* SnAg₂Rb₃Cl₉ [P3̄m1]: r2SCAN+rVV10 Ag 4d projected DOS at the Fermi level (states/eV per Ag atom) 0.17, Sn 5s projected DOS at the Fermi level (states/eV per Sn atom) 0.014, Sn 5p projected DOS at the Fermi level (states/eV per Sn atom) 0.004, Cl 3p projected DOS at the Fermi level (states/eV per Cl atom) 0.051
* AlGa₈Zn₅ [I4̄]: r2SCAN Zn 3d projected DOS at the Fermi level (states/eV per Zn atom) 0.009, Ga 4s projected DOS at the Fermi level (states/eV per Ga atom) 0.10, Ga 4p projected DOS at the Fermi level (states/eV per Ga atom) 0.25, Al 3p projected DOS at the Fermi level (states/eV per Al atom) 0.23
* Ba₆AsSe₂I₃ [C2/m]: r2SCAN+rVV10 Ba 5d projected DOS at the Fermi level (states/eV per Ba atom) 0.70, As 4s projected DOS at the Fermi level (states/eV per As atom) 0.001, As 4p projected DOS at the Fermi level (states/eV per As atom) 0.047, Se 4p projected DOS at the Fermi level (states/eV per Se atom) 0.028, I 5p projected DOS at the Fermi level (states/eV per I atom) 0.032
* double perovskite OsBa₂LiO₆: r2SCAN Ba 5d projected DOS at the Fermi level (states/eV per Ba atom) 0.094, Os 5d projected DOS at the Fermi level (states/eV per Os atom) 1.63, O 2p projected DOS at the Fermi level (states/eV per O atom) 0.29